the reaction MoO(acac)2* → MoO(acac)* + acac* on Mo(111), acac: acetylacetonate / RPBE//rev-vdW-DF2 (remark: the saddle has no imaginary mode on a rigid slab; the barrier may be far too high, as the path may not begin at the reactant's lowest pose; DFT didn't follow the whole path) / energy barrier for the surface reaction from the adsorbed initial state: 0.55 eV
reaction Ru(EtCp)(dmpd)* → Ru(EtCp)* + dmpd* on Ru(10-15) precovered with 5.9 NH per nm², 1.69 nm² cell, dmpd: 2,4-dimethylpentadienyl / optB88-vdW//rev-vdW-DF2 (remark: the same calculation in rev-vdW-DF2 missed its lab check on clean surfaces' barriers; the layer rearranges into a higher form than its reference, and a lower one may exist; the search may have missed a lower arrangement of the layer) / energy barrier for the surface reaction from the adsorbed initial state: 0.71 eV / Ea,app (from the gas-phase reactant): -1.45 eV
the reaction CH2CHCH2* → CH2CHCH* + H* on Ir(100) / r2SCAN+rVV10//rev-vdW-DF2 (remark: the same calculation in rev-vdW-DF2 missed its lab check) / energy barrier for the surface reaction from the adsorbed initial state: 0.23 eV
the reaction CH3CH(CH3)OH* → CH3C(CH3)OH* + H* on Rh(111) precovered with 6.0 Cl per nm², 1.01 nm² cell / optB88-vdW//rev-vdW-DF2 (remark: the same calculation in rev-vdW-DF2 missed its lab check on clean surfaces' barriers; the barrier may be too high, as the path starts above the reactants' lowest state; the barrier may be too low, as DFT didn't follow the whole path) / energy barrier for the surface reaction from the adsorbed initial state: 1.07 eV
reaction HfH(NH2)CpCl2* → Hf(NH2)CpCl2* + H* on Hf/N-terminated HfN(100) / RPBE//rev-vdW-DF2 / energy barrier for the surface reaction from the adsorbed initial state: 0.98 eV
dissociation of SiHCl3* into SiHCl2* and Cl* on the Si-terminated C54 TiSi2(111) surface precovered with 5.9 I atoms/nm², surface cell area 1.36 nm² / RPBE//rev-vdW-DF2 (remark: the layer has a lower arrangement that the search missed; the surface itself rearranges; only an estimate, as no saddle converged; the reactant is unbound in this method, so this means little) / energy barrier for the surface reaction from the adsorbed initial state: 2.66 eV
the reaction CH3CH(CH2)NCHCNC(CH3)CH3* → CH3CH(CH)NCHCNC(CH3)CH3* + H* on Co/Si-terminated CoSi2(110) / RPBE//rev-vdW-DF2 / energy barrier for the surface reaction from the adsorbed initial state: 0.52 eV
CH3CH2CH2CH2* → CH3CH2CH2CH* + H* on θ-CuAl2(101) (Al/Cu-terminated) / rev-vdW-DF2 (remark: this method missed its lab check) / energy barrier for the surface reaction from the adsorbed initial state: 1.29 eV
SiI3N(CH3)2* → N(CH3)2* + SiI3* on the Si-terminated (10-11) surface of hexagonal MoSi2 / optB88-vdW//rev-vdW-DF2 (remark: the same calculation in rev-vdW-DF2 missed its lab check) / energy barrier for the surface reaction from the adsorbed initial state: 1.23 eV / Ea,app (from the gas-phase reactant): 0.22 eV
the reaction CH3CCH2* → CH2CCH2* + H* on Al/Cu-terminated η2-CuAl(001) (axes b < c < a) / r2SCAN+rVV10//rev-vdW-DF2 (remark: the same calculation in rev-vdW-DF2 missed its lab check) / energy barrier for the surface reaction from the adsorbed initial state: 0.78 eV
the reaction Al(Me-amd)* → Al* + Me-amd* on Al-terminated NiAl(100), Me-amd: N,N'-dimethylacetamidinate / RPBE//rev-vdW-DF2 / energy barrier for the surface reaction from the adsorbed initial state: 0.64 eV
the reaction Al(CH3)2Cl2* → Al(CH3)Cl2* + CH3* on Al-terminated Ni2Al3(10-11) / RPBE//rev-vdW-DF2 / energy barrier for the surface reaction from the adsorbed initial state: 0.63 eV